Calculated properties

At the r2SCAN level, S at the Ir(111)/N-terminated wurtzite AlN(000-1) coincidence interface (one solute atom per 0.77 nm², with AlN strained 1% and 1% to fit a 4:3 surface-cell match at 30° rotation) (remark: not checked against measurements; an idealized interface, with no sites tried inside the AlN; the fracture surfaces are metastable; includes a transfer of charge that parted faces wouldn't have) shows an E_seg^FS, solute from a bulk substitutional site in Ir to the AlN fracture surface (negative = binding) of -3.45 eV. At the r2SCAN level, Zn at the coincidence interface of Ir(111) with cubic (3C) SiC(111) terminated by Si (one solute atom per 0.77 nm², with SiC strained 1.9% and 1.9% to fit a 4:3 surface-cell match at 30° rotation) (remark: not checked against measurements; an idealized interface, with no sites tried inside the SiC; the conductor would break within itself first; includes a transfer of charge that parted faces wouldn't have) shows an E_seg^FS, solute from a bulk substitutional site in Ir to the SiC fracture surface (negative = binding) of -0.41 eV. According to r2SCAN, Ag-doped Σ5 (001) twist grain boundary in fcc Ir (1 solute atom per 0.74 nm²) (remark: not checked against measurements) has a solute energy at the most stable free-surface site on either side of the fracture, relative to substitutional solution in bulk Ir (negative = segregates) of -1.96 eV. At the r2SCAN level, Sn at the coherent Ir(111)/Ru(0001) interface (1 solute per 0.77 nm², 1:1 surface unit cell match, twist angle 0°, Ru strain 0.5% and 0.5%) (remark: not checked against measurements; an idealized interface, with no sites tried inside the Ru; the conductor would break within itself first) shows a segregation energy E_seg^surf for the Ru free surface exposed by fracture, measured from a substitutional bulk Ir site (< 0 if bound) of -1.78 eV. According to r2SCAN, Ti at the Ir(111)/TaN(0001) coincidence interface with N-terminated WC-type TaN (one solute atom per 1.02 nm², with TaN strained 2.7% and 2.7% to fit a 16:13 surface-cell match at 13.9° rotation) (remark: not checked against measurements; an idealized interface, with no sites tried inside the TaN; the fracture surfaces are metastable) has an E_seg^FS, solute from a bulk substitutional site in Ir to the TaN fracture surface (negative = binding) of -1.01 eV.